First-principles data

Compound; Space group; Case; Theory; Result
K2Cu2NpSe4; C2/m; -; r2SCAN+rVV10; volume 24.4 Å³ per atom
PbOs2O2Cl6; Immm, no. 71; -; r2SCAN+rVV10; "electron mass within layers 0.24 m_e; electron density of states mass 4.7 m_e; effective density of conduction states at 300 K 2.5e+20 per cm³; distance to the next conduction band of its spin 0.00 eV; hole mass 0.43 m_e; hole mass within layers 0.29 m_e"
Sc2VO5; C2, no. 5; -; r2SCAN+U shifted to the HSE06 gap; "refractive index at long wavelengths 2.17; electronic permittivity 4.69; refractive index at 589 nm 2.26; birefringence at long wavelengths 0.084; birefringence at 589 nm 0.118; onset of direct absorption at 1 per μm 2.39 eV"
Na3Bi2MnSe6; P-1, no. 2; -; r2SCAN+rVV10; volume 24.8 Å³ per atom
Ni3GaAl2; P4/mmm, no. 123; -; DFT-r2SCAN; "permittivity at 633 nm (ε1) 1.3; permittivity at 633 nm (ε2) 6.8"
Fr2MnI6; Fm-3m, no. 225; -; DFT-HSE06; "sizes of the largest moments within atomic spheres (Mn) 4.12 μB; sizes of the largest moments within atomic spheres (I) 0.14 μB"
antiferroelectric orthorhombic PbHfO3; -; -; r2SCAN + spin-orbit coupling; "valence spin splitting 0.00 meV; valence spin splitting coefficient α 0.00 eV Å; conduction spin splitting 0.00 meV; conduction spin splitting coefficient α 0.00 eV Å"
GdPdAl; Pnma; -; DFT-r2SCAN; net moment 0.00 μB per atom
Ba3In2NpO9; P-3m1, no. 164; -; r2SCAN+U; "electrons per atom (filled shells, Np 6d) 1.8; band centre from the valence band top (filled shells, Np 6d) -3.54 eV; electrons per atom (filled shells, Np 5f) 3.6; band centre from the valence band top (filled shells, Np 5f) -1.89 eV; electrons per atom (filled shells, O 2p) 4.9; band centre from the valence band top (filled shells, O 2p) -2.00 eV"
BaBeSiO4; Cm; -; DFT-r2SCAN; "mean Bader basin volume (Ba) 24.7 Å³; mean Bader basin volume (Be) 1.3 Å³; mean Bader basin volume (Si) 2.8 Å³; mean Bader basin volume (O) 16.3 Å³"
Rb2LiPuCl6; Fm-3m; -; r2SCAN+U; "mean Bader basin volume (Rb) 30.6 Å³; mean Bader basin volume (Li) 3.6 Å³; mean Bader basin volume (Pu) 19.8 Å³; mean Bader basin volume (Cl) 34.1 Å³"
La4Ir2Pt; I-42d, no. 122; -; DFT-r2SCAN; "electrons per atom (filled shells, La 5d) 2.1; band centre from the Fermi level (filled shells, La 5d) -2.63 eV; electrons per atom (filled shells, La 4f) 0.2; band centre from the Fermi level (filled shells, La 4f) -2.30 eV; electrons per atom (filled shells, Ir 5d) 8.1; band centre from the Fermi level (filled shells, Ir 5d) -2.48 eV"
Cr2MoO8; Cmm2, no. 35; -; DFT-HSE06; "sizes of the largest moments within atomic spheres (Cr) 0.81 μB; sizes of the largest moments within atomic spheres (O) 0.17 μB"
Mn2Am3Sb3O14; R-3m, no. 166; 121Sb Mössbauer effect; DFT-r2SCAN; "isomer shift against InSb (Sb) 7.82 mm/s; quadrupole coupling (Sb) 6.13 mm/s; field gradient Vzz (Sb) -14.0 ×10²¹ V/m²; field gradient's asymmetry (Sb) 0.13"
V2AuC; R-3m; -; DFT-r2SCAN; "permittivity at 633 nm (ε1) -3.0; permittivity at 633 nm (ε2) 33"
Zr2Co5AlB2; P4/mbm; -; DFT-r2SCAN; "site moments (Zr) -0.09 μB; site moments (B) -0.04 μB"
K4U5O15(TeO3)2; P-1, no. 2; -; DFT-r2SCAN; "shear modulus 26.0 GPa; Young's modulus 62.8 GPa; Poisson ratio 0.21; density 5.87 g/cm³; hydrostatic bulk modulus 27.9 GPa; universal anisotropy index 2.1"
RbBa2AcF8; I-4m2, no. 119; -; DFT-r2SCAN; energy of formation -4.10 eV per atom
La20Co8C12Te7; Fm-3m, no. 225; -; DFT-r2SCAN; net moment 0.00 μB per atom
Mg3Au4In7; C2/m, no. 12; -; DFT-r2SCAN; states at the Fermi level 0.34 per eV per atom
YCu2Zn4; I4/mmm; -; DFT-r2SCAN; "plasma frequency 5.29 eV; rms Fermi velocity 7.25 ×10⁵ m/s; resistivity times mean free path 13.3 ×10⁻¹⁶ Ω m²; lowest plasma frequency 5.02 eV; highest plasma frequency 5.80 eV; resistivity times mean free path along best axis 11.5 ×10⁻¹⁶ Ω m²"
Y3S4; Cmmm, no. 65; -; DFT-r2SCAN; "states at the Fermi level per eV per atom of its element (Y 4d) 0.45; states at the Fermi level per eV per atom of its element (S 3p) 0.042"
Ba5Si3F; I4/mcm, no. 140; -; DFT-r2SCAN; "elastic constant (C11) 55.9 GPa; elastic constant (C12) 18.8 GPa; elastic constant (C13) 19.9 GPa; elastic constant (C33) 46.5 GPa; elastic constant (C44) 21.6 GPa; elastic constant (C66) 13.4 GPa"
YRh3; R-3m; -; DFT-r2SCAN; "nearest neighbours (Rh–Rh) 2.61 Å; nearest neighbours (Y–Rh) 3.00 Å"